At the r2SCAN+rVV10 level, Sc3O [R-3c, #167] shows a density of states within about 0.2 eV of the Fermi level of 1.044 states/eV per atom.
According to hybrid DFT (HSE06), PbCdCu2S2Se2 [C2, #5] (applied [010]–[100] shear of +3.6%) has an energy relative to the unstrained cell of 3.098 meV/atom and a shear stress of 1.152 GPa.